DFT results

orthorhombic VSnS4 in Cmmm, external pressure of 2 GPa by MS2 -> magnetic moment per atom 0.18 μB per atom
rhombohedral CoPd in R-3m by revTPSS -> magnetic moment per atom 1.09 μB per atom; vs lab value: CoPd (phase not stated): saturation moment per atom = 1.16 μB
CoNiCu2 in P3m1, -1.6% biaxial strain in the (0001) plane by GGA-PBEsol -> magnetic moment per atom 0.45 μB per atom
trigonal Pb2FeSe2Te in P3m1 by r²SCAN -> magnetic moment per atom 0.67 μB per atom
tetragonal RbFe2Bi2 in I4/mmm, ferromagnetic configuration by r²SCAN -> magnetic moment per atom 1.03 μB per atom
triclinic CuMnO2 in P-1, (001)-plane biaxial strain: +4.5% by GGA-PBEsol -> magnetic moment per atom 0.00 μB per atom
hexagonal CoNi in P63/mmc, lattice parameters set to CoCu values by WC -> magnetic moment per atom 1.19 μB per atom; vs lab value: unstrained Co0.5Ni0.5 (alloy, Fm-3m): saturation moment per atom = 1.14 μB
MnFeNi2 in Imm2, +0.5% biaxial strain in the (100) plane by GGA-PBEsol -> magnetic moment per atom 0.00 μB per atom